Computed values

Sc2AgSn (Fm-3m) by HSEsol -> density of electronic states g(E) within roughly 0.2 eV on either side of the Fermi level 0.673 states/eV per atom, avg. Fermi velocity vF 3.090 10⁵ m/s
rhombohedral lanthanum aluminate (R-3c, #167), biaxially strained by -4.5% in the (0001) plane by r²SCAN+D3(BJ)-ATM -> static εr 23; vs experimental value: unstrained LaAlO3 (pseudocubic, R-3c): static permittivity = 24
tetragonal Au3BCa (P4mm, #99) by AM05 -> density of electronic states g(E) within roughly 0.2 eV on either side of the Fermi level 0.247 states/eV per atom
trigonal Au2BaMgZn2 (P-3m1, #164) by PBEsol (remark: without LO-TO splitting) -> highest phonon wavenumber at q = 0 (without LO–TO splitting) 218 cm⁻¹
tetragonal tungsten monoboride by PBEsol -> electron-phonon resistivity at 300 K 15 μΩ·cm; vs experimental value: WB (β, Cmcm): resistivity = 86 μΩ cm
tetragonal Ba2Ca2ClSbTe2 (I4/mmm, #139) by PBEsol -> compression modulus 30 GPa
tetragonal hafnium silicate (I41/amd, #141), biaxially strained by +1% in the (110) plane by PBEsol -> E(ε) − E(0) 2.227 meV atom⁻¹, average in-plane stress (σxx + σyy)/2 (tensile > 0) 3.291 GPa
tetragonal CsF4TlZn (I4mm, #107), +1% [001] uniaxial strain by PBEsol (remark: without LO-TO splitting) -> highest phonon wavenumber at q = 0 (without LO–TO splitting) 386 cm⁻¹
tetragonal Al2N4SiZn (I-42m, #121) by r2SCAN -> lowest optical phonon frequency at Γ (imaginary shown as negative) 219.1 cm⁻¹, average electronic part of the relative permittivity 4.568, direction-averaged n(0) 2.137, birefringence n∥ − n⊥ relative to the optic axis -0.024
tetragonal AuNaS2 (P4/mbm, #127) by BEEF-vdW -> lowest optical phonon frequency at Γ (imaginary shown as negative) -32.19 cm⁻¹
beta-molybdenum disilicide (P6222, #180), under +1.8% shear between [1-100] and [0001] by r2SCAN -> E(ε) − E(0) 2.104 meV atom⁻¹, tangential stress 2.816 GPa
rhombohedral ordered Ge0.375Si0.625 (R3m, #160), -1.6% [0001] uniaxial strain by Tersoff (force field) -> V/N 21 Å3/atom